DFT results

Task: estimate the r²SCAN+rVV10 + harmonic transition-state theory on rescaled r²SCAN geometries and vibrations result for O migration by the interstitial mechanism in HfN (space group Fm-3m) (under 1 bar of O2, as if the solution stayed dilute and no compound formed) (remark: not checked against measurements; beyond the dilute limit, so only a formal value).
Answer: log10 P (permeability in atoms/m/s, T = 100 °C) -4.2, log10 P (permeability in atoms/m/s, T = 400 °C) 5.7 and log10 P (permeability in atoms/m/s, T = 800 °C) 10.4

Q: What does r²SCAN + harmonic transition-state theory give for P migration by the interstitial mechanism in Ru (space group P63/mmc) (in the fastest direction, along [001], under 1 bar each of PH3 and H2, as if the solution stayed dilute and no compound formed) (remark: not checked against measurements; the small cell strains the interstitial, raising its energy; the small cell strains the saddle, raising its energy)?
A: The log10 P (permeability in atoms/m/s, T = 100 °C) is -34.6, the log10 P (permeability in atoms/m/s, T = 400 °C) is -9.1 and the log10 P (permeability in atoms/m/s, T = 800 °C) is 2.9.

Q: What does PBEsol + harmonic transition-state theory on rescaled r²SCAN geometries and vibrations give for migration of the hydrogen interstitial in TiSi₂ (space group Cmcm) (fastest diffusion direction [100], 1 bar H₂, dilute limit assumed, tunneling and compound formation neglected) (remark: not checked against measurements)?
A: The log10 P (permeability in atoms/m/s, T = 100 °C) is 3.3, the log10 P (permeability in atoms/m/s, T = 400 °C) is 10.4 and the log10 P (permeability in atoms/m/s, T = 800 °C) is 13.8.

Task: estimate the RPBE + harmonic transition-state theory on rescaled r²SCAN geometries and vibrations result for S migration by the interstitial mechanism in NiSi (space group Pnma) (at rest S takes a site of Ni and pushes that atom out, in the fastest direction, along [010], under 1 bar each of H2S and H2, as if the solution stayed dilute and no compound formed) (remark: not checked against measurements; the small cell strains the saddle, raising its energy; the barrier within one plane is at rougher settings; one saddle of the network is mostly a move of host atoms, with an assumed prefactor; an unconverged hop may be higher; a lower path may have been missed).
Answer: log10 P (permeability in atoms/m/s, T = 100 °C) -46.4, log10 P (permeability in atoms/m/s, T = 400 °C) -17.2 and log10 P (permeability in atoms/m/s, T = 800 °C) -3.5

Q: What does PBEsol + harmonic transition-state theory on rescaled r²SCAN geometries and vibrations give for migration of the nitrogen interstitial in RhSi (space group Pnma) (NH₃/H₂ atmosphere with 1 bar of each gas, along the fastest direction [010], extrapolated from the dilute regime assuming no compound forms) (remark: not checked against measurements)?
A: The log10 P (permeability in atoms/m/s, T = 100 °C) is -27.5, the log10 P (permeability in atoms/m/s, T = 400 °C) is -4.9 and the log10 P (permeability in atoms/m/s, T = 800 °C) is 5.8.

Task: estimate the RPBE + harmonic transition-state theory on rescaled r²SCAN geometries and vibrations result for migration of the sulfur interstitial in Rh (space group Fm-3m) (in 1 bar H₂S + 1 bar H₂, dilute limit assumed, compound phases excluded) (remark: not checked against measurements; the small cell strains the saddle, raising its energy).
Answer: log10 P (permeability in atoms/m/s, T = 100 °C) -32.0, log10 P (permeability in atoms/m/s, T = 400 °C) -9.0 and log10 P (permeability in atoms/m/s, T = 800 °C) 1.8

Q: What does r²SCAN + harmonic transition-state theory give for B migration by the interstitial mechanism in TiAl3 (space group I4/mmm) (in the fastest direction, within the (001) plane, under 1 bar each of B2H6 and H2, as if the solution stayed dilute and no compound formed) (remark: not checked against measurements)?
A: The log10 P (permeability in atoms/m/s, T = 100 °C) is -3.3.

Task: estimate the r²SCAN+rVV10 + harmonic transition-state theory on rescaled r²SCAN geometries and vibrations result for migration of the fluorine interstitial in Ir (space group Fm-3m) (p(F₂) = 1 bar, dilute-solution approximation, compound formation neglected) (remark: not checked against measurements).
Answer: log10 P (permeability in atoms/m/s, T = 100 °C) -58.4, log10 P (permeability in atoms/m/s, T = 400 °C) -24.2 and log10 P (permeability in atoms/m/s, T = 800 °C) -8.2